DFT results

| Formula | Symmetry | System | Theory | Result |
|---|---|---|---|---|
| Y2TiIn2 | Immm, No. 71 | - | SevenNet-l3i5 (machine-learned potential) | bulk modulus 63 GPa |
| SnPbTi2O6 | P4mm, No. 99 | - | hybrid DFT (HSE06) | energy of formation -2.36 eV per atom |
| NaLuO2 | P63/mmc | at 2 GPa | hybrid DFT (HSE06) | theoretical smallest direct gap 5.442 eV |
| HfScAu8Zn2 | P-1, No. 2 | under 4.5 GPa | MACE-MPA-0 (machine-learned potential) | volume 17.4 Å³ per atom |